When nickel at the molybdenum position (Ni_Mo) (site 2 of 2) in beta-MgMoO4 (1/4 substitution) is calculated with DFT (PBEsol), the substitutional energy is 9.65 eV.

When gold at the platinum position (Au_Pt) (site 2 of 2) in MgScPt4Si2 (Amm2) (1/12 substitution) is calculated with MS0 (remark: doubtful: it includes the strain energy of another functional's geometry), the substitutional energy is 0.80 eV.